Calculated properties

half-Heusler ScPdBi in F-43m by r2SCAN+rVV10 → energy of formation -0.9 eV/atom
K6PdTe2 in P-62m by r2SCAN+rVV10 → energy of formation -0.8 eV/atom
defect chalcopyrite Ga2HgS4 by r²SCAN → static permittivity 11
monoclinic GeNiS in Cc by r²SCAN → net moment 0.0 μB/atom
monoclinic F3Ge in P21 by r²SCAN → theoretical least direct gap 4.66 eV
monoclinic B3KNa2O6 in P21/c by r²SCAN → static permittivity 7
tetragonal Cd2LaO6Sb in P42/n by DD-r2SCANH with spin-orbit coupling → excess of the least direct gap over the band gap by DD-r2SCANH 0.00 eV
orthorhombic RhSbTe in Pmn21 by r²SCAN → net moment 0.0 μB/atom
tetragonal AuIn4Li in I422 by r²SCAN → share of sunlight that a flat surface absorbs 15 %, plasmonic quality −ε1/ε2 at 300 nm 2.62, reflectance at 300 nm 80 %, transmittance of daylight through a film 10 nm thick 16 %
trigonal AsBeHSr in P3m1 by r²SCAN → net moment 0.0 μB/atom
rhombohedral Ni2S3Tl in R-3m, gap: HSE06, wavelength: 589, thickness: 500 by an independent-particle absorption spectrum (r2SCAN+rVV10, shifted to HSE06's gap) → theoretical height of the onset of absorption above the band gap 0.10 eV, refractive index at 589 nm 4.42, birefringence at 589 nm 0.050
cubic F3Sc in Pm-3m by PBEsol → density 2.60 g/cm³; vs measured: density = 2.5 g/cm³